At the DFT (r2SCAN) level, NH4Na2Tl3Be2InAlF14 in P1 shows a total magnetic moment per atom of 0.00 Bohr magnetons per atom.
At the DFT (r2SCAN) level, Fe12Mn17 in I-43m shows a total magnetic moment per atom of 0.21 Bohr magnetons per atom.
At the DFT (r2SCAN) level, OsRuRe14 in Amm2 shows a total magnetic moment per atom of 0.00 Bohr magnetons per atom.
According to hybrid DFT (HSE06), Sc2OS2 in Immm has a total magnetic moment per atom of 0.00 Bohr magnetons per atom.